Computed values

r2SCAN+rVV10 predicts that P42/nmc-phase ZrO₂ (tetragonal) (epitaxially strained to the (011) plane of the polar phase at +1% biaxial strain, in its own lowest-energy orientation) has an average Born effective charge of Zr of 5.41 e and an average Born effective charge of O of -2.71 e.
r2SCAN+rVV10 gives P42/nmc HfO₂ with 75 cation% Zr layered plane by plane into adjacent cation planes normal to the polar phase's b-axis (Zr₂₄Hf₈O₆₄ supercell, zero stress) an average Born effective charge of Zr of 5.42 e, an average Born effective charge of Hf of 5.36 e and an average Born effective charge of O of -2.70 e.
r2SCAN+rVV10 predicts that monoclinic P21/c ZrO₂ with 3.12% anion-site N doping and 1.56% of O sites vacant for charge compensation (epitaxially constrained to the polar phase's -2% biaxially strained (001) plane, in its own most stable orientation, Zr₃₂O₆₁N₂ cell) has an average Born effective charge of Zr of 5.28 e, an average Born effective charge of N of -3.24 e and an average Born effective charge of O of -2.66 e.